Simulation summary

According to r²SCAN, YTaN2O (Pmc21) has a lowest zone-center optical phonon frequency (negative if imaginary) of 90.82 cm-1, an average high-frequency dielectric constant of 7.797 and a long-wavelength refractive index n∞ averaged over polarisation directions of 2.792.
According to PBEsol, Pd5Ge (C2/m) (on the lattice of Ni5Ge) (remark: without LO-TO splitting) has a highest-frequency Γ mode without LO–TO splitting of 421 cm-1.
At the r2SCAN+SOC level, cubic Ca₃Zn (Pm3̄m) (in the Ca₃Mg lattice) shows a density of states within about 0.2 eV of the Fermi energy of 1.043 states/eV per atom.
According to HISS, trigonal SnSeTe (P3̄m1) ((0001) in-plane biaxial strain of +3%, no out-of-plane cell relaxation) (remark: doubtful) has a density of states within about 0.2 eV of the Fermi energy of 0.397 states/eV per atom.